First-principles data

ZnAs2F12 (P-1, No. 2), Br_F (site 6 of 6), 1 in 36
functional: SevenNet-l3i5+D3(BJ) (machine-learned potential)
substitution energy: 2.33 eV

NbS (P-3m1, No. 164), Au_Nb, 1 in 18
functional: PBEsol
substitution energy: 3.09 eV

AgAlS2 (P3m1), Cr substituting for Ag, 1 in 9
functional: BEEF-vdW
remark: doubtful: it includes the strain energy of another functional's geometry
substitution energy: 0.47 eV

Ba3In2Sn3 (P21/m, No. 11), Al_Sn (9-fold site), 1 in 12
functional: PBEsol
substitution energy: 1.12 eV

Te3As4 (R-3m, No. 166), P_As (3-fold site), 1 in 16
functional: r2SCAN+D3(BJ)
substitution energy: 0.34 eV

Nb3Te4 (P63/m, No. 176), I_Te (6-fold site), 1 in 16
functional: r2SCAN
substitution energy: 0.56 eV

CdAs2 (I4122, No. 98), Nb_Cd, 1 in 8
functional: MS2
remark: doubtful: it includes the strain energy of another functional's geometry
substitution energy: 1.63 eV

HfGa7 (Fm-3m, No. 225), Si_Ga (next to 12 Ga), 1 in 28
functional: r2SCAN
substitution energy: 0.82 eV

ordered PtSe1.2Te0.8 (P-1, No. 2), As_Se (site 2 of 3), 1 in 12
functional: BEEF-vdW
remark: doubtful: it includes the strain energy of another functional's geometry
substitution energy: 0.11 eV

MgRu2Ge2 (I4/mmm, No. 139), Li_Mg, 1 in 5
functional: SevenNet-0 (machine-learned potential)
substitution energy: 0.26 eV

Cs2TaSBr5 (I4mm, No. 107), I_Br (site 2 of 2), 1 in 20
functional: HSE06
remark: doubtful: it includes the strain energy of another functional's geometry
substitution energy: 0.62 eV

zinc-blende BP (F-43m, No. 216), Sb_B, 1 in 27
functional: SevenNet-0 (machine-learned potential)
substitution energy: 3.12 eV

Si11C (P-4m2, No. 115), Ge_Si (site 4 of 6), 1 in 44
functional: r2SCAN+SOC
substitution energy: 0.09 eV

Cr2Hf2WC5 (R-3m, No. 166), Mo_W, 1 in 4
functional: SevenNet-0 (machine-learned potential)
substitution energy: 0.07 eV

wurtzite-stannite Cu2ZnSnS4, Pb_Sn, 1 in 4
functional: PBEsol
substitution energy: 0.90 eV

TiTaSn4 (I4/mcm, No. 140), Bi_Ta, 1 in 4
functional: WC
remark: doubtful: it includes the strain energy of another functional's geometry
substitution energy: 1.12 eV